* TiSrN₂ (P4/nmm): the RPA on a reaction (on r2SCAN's orbitals) energy given off on taking up O2 by the RPA 7.61 eV per molecule